compound & symmetry & system & functional & remark & result \\
\hline
HfO2 & Pca21 & Ta on Hf's site next to interstitial H, charge -2, C1 symmetry, local vibrational mode: the highest of 3 & r²SCAN & - & proportion of the vibrational mode's kinetic energy localised on the hydrogen of the defect 0.99 \\
Sb2Te3 & - & recoiling Te atom, tetradymite structure, bonded to 3 Sb, 140-atom cell at 0 K, at r2SCAN+rVV10's lattice, kicked along [0.93 -1 0.07 0.06], 19° from pointing at a bonded neighbour, on a line that passes 1.0 Å from the Sb atom 2.8 Å ahead, one trajectory after a recoil of 18.8 eV & PBEsol on r2SCAN geometries & not checked against measurements & excess potential energy ΔE$_{pot}$ over the pristine lattice at the trajectory's highest-energy snapshot 9.99 eV \\